DFT results

HSE06 predicts that Cs2PdH2 (cesium palladium hydride) in I4/mmm, No. 139 has a theoretical max. energy gap near EF of 2.024 eV and a theoretical energy of the lowest unoccupied state relative to the highest occupied state of 2.024 eV.